First-principles data

When AlPdRhZr (I4̄m2, #119) is calculated with RPA@r2SCAN, the formation energy is -0.88 eV/atom.
When GaBa₂SbO₆ (Fm3̄m, #225) is calculated with DFT-LDA, the volume is 12.9 Å³/atom.
We ran DFT (PBEsol) on ordered Cs₁.₅Na₁.₅As (R3̄m, #166) and found that its elastic constant C44 is 6.04 GPa, its Poisson's ratio (Hill average) is 0.334, its longitudinal speed of sound in a polycrystal is 2.331 km/s, its transverse speed of sound in a polycrystal is 1.164 km/s and its elastic Debye temperature is 114.6 K.
We ran vdW-DF-cx on Pt3PdSi2 (Cm) and found that its density of states within about 0.2 eV of the Fermi level is 0.471 states/eV per atom.
When H₂I₃ (Fdd2, #43) is calculated with DFT-LDA, the volume is 27.8 Å³/atom.
We ran optB88-vdW on Pd5SbGe (P4/mmm) and found that its formation energy is -0.40 eV/atom.
When CuScS₂ (P3m1, #156) is calculated with hybrid DFT (HSE06) (remark: without LO-TO splitting), the highest zone-center phonon frequency is 369 cm-1.
We ran PBE0 on BeK₂Rb₂As₂ (R3̄m, #166) and found that its shear modulus (Hill average) is 5.81 GPa, its Young's modulus (Hill average) is 15.56 GPa, its elastic constant C11 is 28.13 GPa, its elastic constant C12 is 10.05 GPa, its elastic constant C13 is 7.33 GPa and its elastic constant C33 is 39.10 GPa.